{"compound": "Cr2Fe2V2Si5", "space_group": "Ibam", "method": "DFT (PBE)", "formation energy [eV per atom]": -0.44}
{"compound": "Ba2InReO6", "space_group": "Fm-3m", "method": "DFT (PBE)", "formation energy [eV per atom]": -2.10}
{"compound": "AgIn2Sn2", "space_group": "I4/mmm", "method": "PET-OMAD-S (machine-learned potential)", "formation energy [eV per atom]": 0.00}
{"compound": "SnVH3", "space_group": "Cmcm", "method": "DFT (PBEsol)", "remark": "doubtful: it includes the strain energy of another functional's geometry", "formation energy [eV per atom]": 0.19}
{"compound": "Na2PdBr3Cl", "space_group": "Amm2", "method": "SevenNet-l3i5 (machine-learned potential)", "formation energy [eV per atom]": -1.14}
{"compound": "TaNbC2", "space_group": "P-6m2", "method": "PET-MAD-S 1.6 (machine-learned potential)", "formation energy [eV per atom]": -0.61}
{"compound": "Mg3Zn5O8", "space_group": "P3m1", "system": "P3m1 ordering, 38% unlike pairs", "method": "DFT (PBEsol)", "formation energy [eV per atom]": -1.95}
{"compound": "Bi2InSb3Te9", "system": "sheet", "method": "revPBE", "remark": "doubtful: it includes the strain energy of another functional's geometry", "formation energy [eV per atom]": -0.18}
{"compound": "W3SnS8", "space_group": "Imm2", "method": "r²SCAN+D3(BJ)-ATM", "formation energy [eV per atom]": -0.65}
{"compound": "TaMoN2Br2", "space_group": "P-6m2", "method": "SevenNet-l3i5 (machine-learned potential)", "remark": "doubtful: it includes the strain energy of another functional's geometry", "formation energy [eV per atom]": 0.14}
{"compound": "Tl3AsO3", "space_group": "R3m", "method": "TPSS", "formation energy [eV per atom]": -0.83}
{"compound": "GeSi3O8", "space_group": "C2/m", "method": "r2SCAN meta-GGA", "formation energy [eV per atom]": -2.60}